| Compound | System | Theory | Remark | Ga 2p3/2 core-level binding energy (CLBE, from the surface's pre-adsorption vacuum level, aligned to one measured peak) [eV] |
|---|---|---|---|---|
| pristine (010) facet of β-phase Ga2O3 | surface Ga atom (bonded to 3 O, and to I of the adsorbate; 0.1 Å below the adsorbate-free surface's top heavy atom; one of 2 alike) beside reacted SiH2I2 (split into SiH2 (on O) and 2 × I (on Ga)), adsorbed at a surface density of 0.73 × 10¹⁴ per cm² | PBEsol ΔSCF on r²SCAN+rVV10 geometries | its lab check passed, but had no case like this; the surface is metastable, as it has a lower form; its calibration, in a metal, may not carry over; other products may be lower | 1123.34 |